Computed values

Task: estimate the rev-vdW-DF2 result for SiBrCH3 on Mo(110) (remark: this method missed its lab check; some starts fell apart, so it may be short-lived).
Answer: formation energy relative to CH4(g), SiH4(g), HBr(g) and H2(g) -1.90 eV

Q: What does hybrid DFT (HSE06) give for an Er_Ga center in alpha-Ga2O3?
A: The dNN(Er–O) at q = 0 is 2.10 angstrom and the displacement of Er from the lattice site in charge state 0 is 0.19 angstrom.

Q: What does hybrid DFT (HSE06) give for V_O with added H near the a-HfO2/a-SiO2 interface (model 2) (a-HfO2 side of interface 1, d = 1.0 Å) (remark: one site in one model; a metastable level; the passivant doesn't stay bonded at the defect; its depth differs with its charge; this method missed its lab check)?
A: The thermodynamic charge-state transition energy (+2/+1) measured from the valence band top of amorphous HfO2 is 1.74 eV.

Task: estimate the r2SCAN+rVV10 result for Hf0.5Zr0.5O2 (polar orthorhombic, No. 29) doped with Zn and W on 6.25% and 6.25% of the cation sites respectively (zero stress, single Hf14Zr14Zn2W2O64 SQS, homogeneous polarization switching via Pbcm, O ions crossing the cation planes) (remark: not checked against measurements).
Answer: polarization reversal barrier 130.5 meV per formula unit, total energy change on polarization reversal with the dopant configuration frozen 2.9 meV per formula unit and Psp (half the switching charge along c) 69.0 μC/cm²

Q: What does hybrid DFT (HSE06) give for the (Si_Al–Y_Al) defect complex in wurtzite AlN (charge 0, spin 1/2, about C1 symmetry, nucleus: Si with 4 N at 1.76 to 1.87 Å, part of the defect and with the most spin) (remark: the isotropic part lacks core polarization)?
A: The isotropic hyperfine interaction with the ²⁹Si nucleus is -85.9 MHz and the b(²⁹Si) (A∥ = a + 2b) is -19.3 MHz.

Q: What does hybrid DFT (HSE06) give for a Ga dangling bond (backed by three N) with Mg in place of the Ga near the interface of HfO2 on GaN(0001) (0.7 Å into the GaN from interface 1, the Ga face, (0001), of GaN against HfO2) (remark: one site in one model; shallow levels aren't counted)?
A: The equilibrium defect charge state across the full band gap of GaN is 0.00 e.

Task: estimate the ωB97M-V//r2SCAN+rVV10 result for the reaction In(CH3)3(g) → In(CH3)2* + CH3* (dissociative adsorption; In(CH3)2 goes to the Sb atom and CH3 to the Ga atom) at two bonded surface atoms (bare Ga and bare Sb) on bare GaSb(110) (periodic surface cell, 1.58 nm²) (remark: not checked against measurements).
Answer: adsorption energy before reaction (negative if bound) -0.79 eV and ΔE_rxn from the separated reactants to the product -1.77 eV

Q: What does r2SCAN+rVV10 give for polar o-Hf0.5Zr0.5O2 with 6.25% of the cations replaced by Er and 1.56% of the O sites left vacant as compensation (in-plane lattice fixed to the polar phase's (001) plane at -2% biaxial strain, most stable orientation of this phase, one Hf15Zr15Er2O63 special quasirandom structure)?
A: The average Bader charge of Er is 2.20 e, the average Bader charge of Hf is 2.73 e, the average Bader charge of Zr is 2.68 e and the average Bader charge of O is -1.36 e.

Task: estimate the HSE06 ΔSCF on r2SCAN geometries result for a Zn atom (with a share of the trapped electrons; neighbours O at 1.97, 2.02 and 2.02 Å; nearest metal Zn at 2.32 Å; 2.17 Å from the defect) at an O vacancy holding one H (charge -1; as H on metal; the missing O was bonded to 5 Zn; nearest metals Zn at 2.0 Å, Zn at 2.0 Å, Zn at 2.2 Å, Zn at 2.4 Å and Zn at 2.5 Å) in amorphous gallium zinc oxide with an atomic Ga:Zn ratio of 1:5 (remark: not checked against measurements; a learned potential made the glass; it may ionize in a larger cell; metals trap two of the electrons, and in HSE06 such forms are almost never as stable as charge +1; without the cell's charged background, about 0.2 eV higher per unit of positive charge).
Answer: Zn 2p core-level binding energy shift relative to the Zn average in the defect-free film -0.79 eV

Q: What does r2SCAN+rVV10//rev-vdW-DF2 give for the reaction AlH3(N(CH3)3)* → AlH3* + N(CH3)3* on Al/Ni-terminated NiAl(110) precovered with 3.0 (EtCp) per nm² (cell cross-section 1.64 nm^2) (remark: the same calculation in rev-vdW-DF2 missed its lab check on clean surfaces' barriers; the layer rearranges into a higher form than its reference, and a lower one may exist; only an estimate, as no saddle converged)?
A: The transition-state energy relative to the adsorbed reactant is 0.57 eV.

Task: estimate the hybrid DFT (HSE06) result for an Ir_Ti center in rutile TiO2 (charge +2, spin 3/2, about D2h symmetry, nucleus: O with 3 Ti at 1.93 to 2.00 Å, 4.56 Å from the atom with the most spin, mean of 8 alike).
Answer: principal component of A(¹⁷O) with the smallest absolute value 0.14 MHz, oxygen-17 hyperfine interaction tensor eigenvalue with the middle absolute value 0.22 MHz, largest-magnitude principal value of the ¹⁷O hyperfine tensor -0.91 MHz and core contribution to the ¹⁷O Fermi contact term 0.24 MHz

Q: What does RPBE//rev-vdW-DF2 give for CH3CH2I* → CH3CHI* + H* on Cp-precovered Rh(111) (1.9 Cp/nm²) (cell cross-section 1.57 nm^2) (remark: only an estimate, as no saddle converged; a reactant or product has no intact minimum; the clean surface's cell may differ in width; the clean surface's value is doubtful; further bonds break past the saddle)?
A: The coverage-induced shift of the transition-state energy from its clean-surface value, both relative to the gas phase is 0.45 eV.

Task: estimate the LAK on r2SCAN geometries result for an O atom (bonded to 2 In and 1 Ga; 3.75 Å from the defect) at interstitial H (charge -1; as H on metal; nearest metals Ga at 1.6 Å, Ga at 2.9 Å, In at 2.9 Å, In at 3.0 Å and Ga at 3.2 Å) in amorphous In-Ga oxide (In:Ga = 3:1) (remark: such values missed their lab check; a learned potential made the glass; usually not the lowest form at this charge).
Answer: ¹⁷O QCC (C_Q) 5.36 MHz

Q: What does r2SCAN + transition-state theory with r2SCAN vibrations give for atomic silicon adsorbed on the Si-terminated (130) surface of ZrSi2 in the C49 structure (ideal bulk truncation, energetically most favorable termination) (remark: this method missed its lab check on pure metals' adatoms; a lower path may exist; this ideal face wouldn't be stable in equilibrium)?
A: The log10 D of the defect itself, not weighted by its concentration, in cm²/s at 300 °C across [001] is -12.2.

Task: estimate the harmonic transition-state theory on r2SCAN+rVV10//rev-vdW-DF2 result for the elementary step HBr* → Br* + H* on the Si-terminated NbSi2(10-12) surface bearing 6.5 pre-adsorbed Br per nm² (cell cross-section 1.53 nm^2) (remark: the same calculation in rev-vdW-DF2 missed its lab check on clean surfaces' barriers; the surface itself rearranges).
Answer: lg(k_fwd/s⁻¹) at 200 °C 5.5, lg(k_fwd/s⁻¹) at 300 °C 6.7, lg(k_fwd/s⁻¹) at 400 °C 7.6, log10 kb (s⁻¹ per site, unit coverages) at 300 °C 1.8 and common logarithm of the reaction probability per surface collision from the gas phase at 300 °C, layer blocking not included -5.6

Task: estimate the HSE06 on r2SCAN geometries result for an O atom (bonded to 1 In, 1 Ga and 1 Zn; to 2 In, 1 Ga and 1 Zn without the defect; 2.44 Å from the defect) at an O vacancy (charge +2; the missing O was bonded to 1 Ga and 2 Zn; nearest metals Zn at 2.1 Å, Ga at 2.1 Å, Zn at 2.9 Å, In at 2.9 Å and Ga at 3.1 Å) in InGaZnO4 (amorphous, quench rate = 3 K/ps) (remark: such values missed their lab check; a learned potential made the glass; includes a lasting rearrangement of the glass).
Answer: ¹⁷O QCC (C_Q) -4.33 MHz